Computed values

- Ta3Pd (Pm-3n): r2SCAN meta-GGA (remark: doubtful: the average over energy may be far from the value at the Fermi level itself, and can even change the other way) density of states within about 0.4 eV of the Fermi level 0.956 states/eV per atom
- GaMn2 (Fmmm): DFT (PBEsol) density of states within about 0.4 eV of the Fermi level 0.934 states/eV per atom, spin polarisation near the Fermi level 21.92 %, largest spin moment on one atom 2.391 μB
- CrHfCN (P3m1), neutral Hf vacancy (next to 3 C and 3 N), 48-atom cell, from the pure elements: DFT (PBEsol) defect formation energy 5.87 eV
- LiAlCu6 (P4/mmm): RPA@r2SCAN energy of mixing from LiCu3 and AlCu3 in the Pm-3m structure -7.633 meV/atom
- Li4SSe4Si2Te (Cm): PET-OMat-S+D3(BJ) (machine-learned potential) transverse speed of sound in a polycrystal 2.082 km/s, elastic Debye temperature 245.9 K
- Pt3Si (C2/m), (010) surface, 3.9 Å film: r2SCAN meta-GGA density of states within about 0.2 eV of the Fermi level 0.642 states/eV per atom
- Al4CoIrRh (Amm2): MACE-MPA-0 (machine-learned potential) volume 14.4 Å³ per atom
- C2GaZnZr4 (P-6m2), niobium at the zirconium position (Nb_{Zr}) (site 1 of 2), 1 in 16: r2SCAN+D3(BJ)-ATM density of states within about 0.4 eV of the Fermi level 0.503 states/eV per atom
- HfPd4Se5Te5 (P3m1): r2SCAN+rVV10 density of states within about 0.4 eV of the Fermi level 0.397 states/eV per atom
- Fe5Ni(010) surface (C2/m), 7.3 Å film: EAM (force field) (remark: not the ground state) surface energy 1.71 J/m²
- BiCl6CoRb (P312): r2SCAN meta-GGA net moment 0.33 μB per atom
- LaScZn2(110) surface (P4/mmm), 7.3 Å film: AM05 calculated band gap 0.00 eV
- Ti4C3Bi (R-3m): r2SCAN meta-GGA energy of formation -0.83 eV per atom
- AsCoNi (P-62m): HISS density of states within about 0.4 eV of the Fermi level 0.387 states/eV per atom
- SmRh (Pm-3m): DFT-LDA net moment 2.70 μB per atom
- Al5CuRu4(101) surface (P4/mmm), 11.8 Å film: DFT (PBEsol) work function 3.99 eV